Computed values

| crystal | symmetry | system | method | remark | result |
|---|---|---|---|---|---|
| MgAlCH | P4/mmm | -0.75% uniaxial strain along [110] | SevenNet-0 (machine-learned potential) | doubtful: it relaxed to a cell whose proportions differ from the given one's by over 8% | energy relative to the unstrained cell 0.507 meV/atom; uniaxial stress, positive in tension -2.283 GPa |
| IrCoSi2 | P21 | -2% uniaxial strain along [100] | GGA-PBEsol | - | lattice constant a 4.471 Å; lattice constant b 4.623 Å; lattice constant c 4.621 Å; density 10.69 g/cm³; mean distance to the nearest neighbour 2.344 Å; shortest distance from Co to its first shell of neighbours 2.329 Å |
| ZrSSe | - | 2D form, on the lattice of SnSSe | r²SCAN | - | theoretical smallest direct gap 1.074 eV |
| CuGe2SnTe5 | P3m1 | - | DFT-LDA | - | density of states within about 0.2 eV of the Fermi level 0.601 states/eV per atom |
| BaSrTi2O6 (BST50) | R3m | -0.75% biaxial strain in the (0001) plane | GGA-PBEsol | - | volume 12.2 Å³ per atom |
| WReS3Te | P3m1 | - | r²SCAN | - | density of states within about 0.2 eV of the Fermi level 0.410 states/eV per atom |
| CuSnO2 | P4mm | +1% biaxial strain in the (001) plane | rev-vdW-DF2 | - | volume 15.9 Å³ per atom |
| GeSi2O6 | C222 | +2% uniaxial strain along [001] | rigid-ion Morse (force field) | - | energy relative to the unstrained cell 1.654 meV/atom; uniaxial stress, positive in tension 1.837 GPa |
| Na2CaZnF6 | P4/mmm | - | GGA-PBEsol | - | volume 14.9 Å³ per atom |
| zirconium niobium oxide (ZrNbO4) | P-4m2 | - | MACE-MPA-0 (machine-learned potential) | - | elastic constant C11 314.8 GPa; elastic constant C12 225.0 GPa; elastic constant C13 83.54 GPa; elastic constant C33 280.5 GPa; elastic constant C44 -36.10 GPa |
| MnPtPdNi5 | Pmmm | - | SevenNet-0 (machine-learned potential) | - | formation energy -0.02 eV per atom |
| Cs2Ga2Br3F3 | R3m | - | DFT-LDA | doubtful | hole mass (harmonic mean over directions) 0.808 m_e |